DFT results

compound; symmetry; system; theory; remark; surface energy σ [J m⁻²]
tetragonal Sc-Pd-Au compound ScPd4Au3; I4/mmm; (100) surface, 6.1 Å thick film; SevenNet-0 (machine-learned potential); -; 1.29
triclinic V2Se3 (vanadium selenide); P-1; (010) surface, 13.2 Å thick film; PET-OMat-S (machine-learned potential); not the ground state; 0.43
orthorhombic Ta-Nb-Mo compound TaNb2Mo3; Cmm2; (100) surface, 9.6 Å thick film; r2SCAN; -; 3.22
orthorhombic YbPd2Si (ytterbium palladium silicide); Pnma; (010) surface, 3.4 Å thick film; optPBE-vdW; doubtful: it includes the strain energy of another functional's geometry; 1.51
hexagonal Sc-Pd-Ga compound ScPdGa; P-6m2; (11-20) surface, 10.9 Å thick film; r2SCAN+SOC; doubtful: it includes the strain energy of another functional's geometry; 1.65
tetragonal Hf-Cu-In compound Hf2CuIn; I4/mmm; (100) surface, 8.8 Å thick film; PBEsol; -; 1.80
orthorhombic Au-Al compound AuAl; Pnma; (010) surface, 8.8 Å thick film; PBEsol; -; 1.27
tetragonal Sc-Fe-Al compound ScFeAl2; P4/mmm; (110) surface, 4.1 Å thick film; r2SCAN+rVV10; -; 1.63